First-principles data

At the r2SCAN ΔSCF level, Sn on Al's site in rhombohedral LaAlO3 in R-3c (charge +1, atom: O with 1 Al at 1.87 Å, 1 Sn at 2.00 Å and 4 La at 2.51 to 3.02 Å, 2.0 Å from the defect) (remark: such values missed their lab check) shows an O 1s binding energy shift with respect to the pristine bulk of 0.56 eV, an O 1s BE shift due to initial-state effects, relative to the perfect lattice of 0.64 eV and a screening contribution to the O 1s binding-energy shift with respect to the pristine crystal of -0.08 eV.
According to LAK + Landauer transport, the L12 Al3Sc(111) / 4 atomic planes of bcc Ta(110) / L12 Al3Sc(111) junction (bottom layer first, near-coincidence cell with 4, 15 and 4 surface unit cells, strain no more than 4%, twist angles between neighbouring crystals' close-packed directions θ_1 = 22°, θ_2 = 22°, parallel lead orientations (no twin)) (remark: the same calculation in r2SCAN missed its lab check on sharp joins of pure metals; an idealized interface) has a specific resistance of 2.64 fΩ m², a R̄ of 59.0 % and an area-normalized Landauer conductance of 0.2234 ×10¹⁵ S/m².
At the DFT (r2SCAN) level, Ga7Cs in R-3m (r2SCAN lattice parameters and atomic positions) shows a mean Fermi velocity v_F of 6.39 ×10⁵ m/s.
At the PBE0-D3(BJ)//ωB97X-D3(BJ) level, gaseous MoBr(CO)2⁺ (triplet, cation of: bromodicarbonylmolybdenum) (remark: the singlet is spin-contaminated, so the true gap is probably about twice this; a ground state's spin is unsure) shows a triplet-to-singlet electronic energy change of 0.26 eV.
At the r2SCAN+rVV10 level, one Ca atom on free-standing monolayer 1H-WS2 with a vacancy of one W and three of its S neighbours (cut from the upper face) (at the transition state for passing through) shows a z − z_mid, with z_mid the mid-plane of the sheet of -0.40 Å, a Bader charge on the Ca atom of 1.37 e, a site-projected moment of Ca (Hirshfeld scheme) of 0.00 μB, a net magnetic moment (spin) of 0 μB, a shortest Ca-S distance of 2.56 Å and a shortest Ca-W distance of 3.22 Å.
According to DFT (r2SCAN), FeB-type PtY (relaxed using the r2SCAN functional, b the shortest axis and a the longest) has a ballistic-limit conductance per cross-sectional area, current crossing the (111) plane of 0.466 ×10¹⁵ S/m².
According to transition-state theory on RPBE, a Cl monomer on Ni(111) (remark: the same calculation in r2SCAN+rVV10 missed its lab check on barriers; only a scale, as the barrier is under 3 kT) has a hop frequency per pathway in the easiest direction at 250 °C of 1.7e+11 s⁻¹ and a hop frequency per pathway in the easiest direction at 400 °C of 3.2e+11 s⁻¹.
According to HSE06 on r2SCAN geometries, an In atom (bonded to 6 O; 3.53 Å from the defect) at an O vacancy holding one H (charge -1; as H on metal; the missing O was bonded to 1 In, 1 Ga and 1 Zn; nearest metals In at 1.8 Å, Zn at 1.9 Å, Ga at 2.1 Å, In at 2.7 Å and In at 3.5 Å) in InGaZnO4 with an amorphous structure (remark: such values missed their lab check, which had only other elements; a learned potential made the glass; it may ionize in a larger cell; metals trap two of the electrons, and in HSE06 such forms are almost never as stable as charge +1) has an indium-115 quadrupolar coupling C_Q of 118 MHz.
According to LDA on r2SCAN+rVV10 geometries, I41/amd TiO2 (anatase) as a freestanding (112) slab 4 cation layers thick (without adsorbed species) (remark: not checked against measurements; these methods wrongly put other TiO2 phases below rutile) has an energy difference ΔE relative to the bulk tetragonal rutile (P42/mnm) phase of 454.6 meV per cation and a parent-crystal energy referenced to the bulk P42/mnm rutile phase of -35.8 meV per cation.
According to BEEF-vdW on rescaled rev-vdW-DF2 geometries, As in place of one W atom 1.5 Å below the W(100) surface (As relaxes off the site) (remark: the same calculation in rev-vdW-DF2 missed its lab check on pure metals; metastable, as the impurity lies over 1 eV lower away from the site) has a substitutional incorporation energy (As source: gaseous AsH3 minus 3/2 H2, W sink: crystalline W) of 0.61 eV and an E_seg (vs. equivalent site 4.6 Å deep, negative when this site is preferred) of -0.89 eV.
According to scalar-relativistic r2SCAN, the isolated neutral Mg–Pd diatomic system (for the lowest-energy unrestricted determinant found) has a number of unpaired electrons (n_α − n_β) at r = 1.3 Å of 0.00, a number of unpaired electrons (n_α − n_β) at r = 1.4 Å of 0.00, a number of unpaired electrons (n_α − n_β) at r = 1.5 Å of 0.00, a number of unpaired electrons (n_α − n_β) at r = 1.6 Å of 0.00, a number of unpaired electrons (n_α − n_β) at r = 1.8 Å of 0.00 and a number of unpaired electrons (n_α − n_β) at r = 2 Å of 0.00.
At the ωB97X-D3(BJ) level, gaseous AsO2Cl (name: chlorodioxoarsenic) shows a Hirshfeld charge on As of 0.68 e, a q_Hirshfeld per O atom of -0.33 e and a Hirshfeld charge on Cl of -0.01 e.
According to HSE06 on r2SCAN geometries, an O atom (bonded to 3 In and 1 Ga; 2.80 Å from the defect) at interstitial H (charge -1; as H on metal; nearest metals Zn at 1.7 Å, In at 1.9 Å, In at 3.0 Å, In at 3.3 Å and Ga at 3.4 Å) in amorphous indium gallium zinc oxide with an atomic ratio of In:Ga:Zn = 3:1:1 (remark: such values missed their lab check; a learned potential made the glass; usually not the lowest form at this charge) has a ¹⁷O C_Q of 2.76 MHz.
At the HSE06-D3(BJ)//r2SCAN+rVV10 level, a neutral N atom on Si's site in hydrogen-terminated Si(001)-2×1 surface (A_cell = 2.36 nm²) (remark: its k-points omit Γ, so the gap may be too wide) shows a calculated gap of the thin slab with its surface states (with N in the top atomic layer, without that site's H) of 1.77 eV, a highest occupied level of the slab (with N in the top atomic layer, without that site's H, relative to vacuum) of -5.27 eV and a lowest unoccupied level of the slab (with N in the top atomic layer, without that site's H, relative to vacuum) of -3.49 eV.
According to PBEsol on r2SCAN+rVV10 geometries, a free-standing (101) film of 8 cation layers cut from polar orthorhombic (Pca21) HfO2 (polar axis c, with 3 H2O taken up on each face and 1 × (H⁺ taken off on the positive face and H⁺ added on the negative face) per 36 Å² cell) (remark: not checked against measurements) has a specific surface energy (mean of both faces, relative to the crystal and free H2O at 0 K) of -0.19 J m-2, an energy measured from the monoclinic (P21/c) bulk and a reservoir of free H2O at 0 K of 5.5 meV per cation, a bulk energy of the parent phase with respect to monoclinic P21/c bulk of 60.0 meV per cation and an energy change per cell on H2O uptake, relative to the bare film (negative if favourable) of -9.822 eV.
At the PBEsol on HSE06 geometries level, a vacant Al site (Vac_Al) in aluminum nitride (AlN) (charge -2, spin 1/2, about Cs symmetry, nucleus: Al with 4 N at 1.87 to 1.90 Å, 1.87 Å from the atom with the most spin, mean of 2 alike) (remark: the isotropic part lacks core polarization) shows an isotropic component of the aluminum-27 hyperfine interaction of -21.8 MHz and an axial part b of the aluminum-27 hyperfine interaction (A∥ = A_iso + 2b) of 0.93 MHz.
According to ωB97X-D3(BJ), the activated complex in the gas-phase protolytic reaction between WCl6 and HCOOH that yields W(HCOO)Cl5 and HCl (singlet-state reaction) has an absolute frequency of the imaginary mode of 159 cm^-1 and a Hirshfeld group charge Q of the atoms originating from the first reactant of -0.01 e.
According to DFT (r2SCAN), a Zn atom (neighbours O at 1.95, 1.99, 2.03 and 2.11 Å; nearest metal Zn at 2.89 Å; 2.04 Å from the defect) at an O vacancy (charge +2; the missing O was bonded to 1 In and 4 Zn; nearest metals Zn at 2.0 Å, Zn at 2.0 Å, In at 2.3 Å, Zn at 2.8 Å and Zn at 2.9 Å) in amorphous In-Zn oxide (In:Zn = 1:3) (remark: such values missed their lab check; a learned potential made the glass) has a ⁶⁷Zn C_Q of 25.7 MHz and an electric field gradient asymmetry parameter of 0.67.
At the PBE0-D3(BJ)//ωB97X-D3(BJ) level, gaseous ZnMe(SMe) (name: (methanethiolato)(methyl)zinc) (remark: not checked against measurements; the ion is at best metastable) shows an adiabatic electron affinity of 0.03 eV and an E(neutral) − E(anion) at the anion's equilibrium geometry of 0.96 eV.
At the harmonic transition-state theory on rev-vdW-DF2 level, the reaction CN* → C* + N* on Si/Ti-terminated C54-TiSi2(131) (axes a < b < c) (remark: this method missed its lab check on barriers; the surface itself rearranges) shows a common logarithm of the rate constant of the back reaction in s⁻¹ per site, at 300 °C and unit coverages of -3.7.
According to PBEsol on rescaled r2SCAN geometries (VASP), Ta_Al at the (111) intrinsic stacking fault in aluminum (Al) in Fm-3m (remark: not checked against measurements; the reference site may not be converged) has a segregation energy at the site closest to the fault plane (negative = bound) of -0.060 eV.
According to PBE0-D3(BJ), the gas-phase reaction BH2(OEt) → BH3 + MeCHO has a magnitude of the imaginary frequency at the transition state of 281 cm^-1, an internuclear distance of the partially broken C-H bond in the activated complex of 2.114 Å, an internuclear distance of the partially broken B-O bond in the activated complex of 1.686 Å and a TS B-H bond distance (bond being made) of 1.232 Å.
According to DD-PBE0 on HSE06 geometries, interstitial H in wurtzite GaN in P63mc (charge 0, spin 1/2, about C3v symmetry, nucleus: Ga with 4 N at 1.94 to 1.95 Å, 4.06 Å from the atom with the most spin, mean of 3 alike) (remark: this charge is never the stable one; the isotropic part lacks core polarization) has a ⁶⁹Ga isotropic hyperfine coupling of 82.6 MHz and a b(⁶⁹Ga) (axial hf term, A∥ = a + 2b) of 6.91 MHz.
According to ωB97M-V//ωB97X-D3(BJ), the gas-phase dissociation GeF4(NMe3)⁺ (in loosely held pieces) → GeF3(NMe3)⁺ + F (remark: not checked against measurements) has a ΔE_diss(0 K) of 3.03 eV.
At the rev-vdW-DF2 level, Ir(EtCp)(chd) adsorbed on Ir(211) (chd: 1,3-cyclohexadiene) shows a change in zero-point energy upon adsorption of -0.1 eV, a q_Bader(ads) of -0.14 e, an adsorption-induced work function change at a coverage of one adsorbate per 1.82 nm² of -1.03 eV and a maximum harmonic vibrational wavenumber of the adsorbate of 3078 cm^-1.
According to hybrid DFT (HSE06), an O vacancy near the interface of amorphous Al2O3 on amorphous InGa3Zn2O8 (3.0 Å into the amorphous Al2O3 from interface 1, at a site bonded to 3 Al) (remark: one site in one model; one charge is only metastable; a nearby site is lower; a lower state of another sort isn't counted; a lower structure may be missing; this method missed its lab check; includes rebonding) has an E − E_V of amorphous InGa3Zn2O8 for the vertical +1 → +2 transition of 1.00 eV, a relaxation energy after the vertical transition from charge +1 to +2 of 2.08 eV and a ΔQ (+2/+1) of 5.6 amu^½ Å.
According to DFT-LDA, Gd-doped wurtzite GaN with Gd on 16.7% of cation sites ((0001) thin film under 0% biaxial strain, one quasirandom Ga40Gd8N48 supercell, monodomain state) (remark: not checked against measurements) has a piezoelectric stress coefficient e33 of 1.27 C/m2, a piezoelectric stress coefficient e31 of -0.59 C/m2, a piezoelectric stress coefficient e15 of -0.36 C/m2 and an effective thin-film piezoelectric coefficient e31,f of -1.10 C/m2.
At the PBE0-D3(BJ)/SMD//B3LYP-D4 with no outer waters and a literature proton hydration energy level, the aqueous equilibrium [Ga(NH3)3(H2O)3]³⁺ ⇌ [Ga(NH3)3(OH)(H2O)2]²⁺ + H⁺ (remark: the same calculation in ωB97M-V/SMD missed its lab check; the method's mean absolute error on like measurements is 4.1 log units) shows an ionisation constant pKa at 25 °C of 0.6.
At the harmonic transition-state theory on rev-vdW-DF2 level, the reaction Al(MeCp)I* → Al(MeCp)* + I* on Al/Sc-terminated Al3Sc(111) (remark: this method missed its lab check on barriers) shows a common logarithm of the rate constant of the back reaction in s⁻¹ per site, at 300 °C and unit coverages of 10.0.
According to DD-RSH-CAM, a Co atom occupying an Y lattice site (Co_Y) in Al3YN4 in Cm (chemically ordered alloy) (remark: less sure for a partly filled d or f shell; the carriers may be the host's own; a charge may not be stable; this method missed its lab check) has a (+3/+1) charge transition level above the VBM of 0.52 eV and a (+3/+1) charge transition level below the CBM of 3.75 eV.
According to LAK on r2SCAN geometries, a Ga atom (bonded to 5 O; to 4 O without the defect; 3.88 Å from the defect) at an O vacancy holding two H (charge 0; as two H on metals; the missing O was bonded to 3 Ga; nearest metals Ga at 1.6 Å, Ga at 2.2 Å, Ga at 3.1 Å, Zn at 3.2 Å and Ga at 3.3 Å) in amorphous gallium zinc oxide with an atomic Ga:Zn ratio of 2:1 (remark: such values missed their lab check; a learned potential made the glass) has a ⁷¹Ga NMR quadrupolar coupling parameter C_Q of -10.6 MHz.
At the DFT-LDA level, polar orthorhombic (Pca21) Hf0.5Zr0.5O2 with Mo on 12.5% of the cation sites and compensating vacancies on 6.25% of the cation sites (stress-free, one quasi-random Zr14Hf12Mo4O64 cell, single domain, axis 1 the long one and 3 along the polarization as counted from fluorite) (remark: not checked against measurements; functionals disagree widely) shows an effective piezoelectric coefficient d33,f of a clamped film along c of -10.36 pm/V.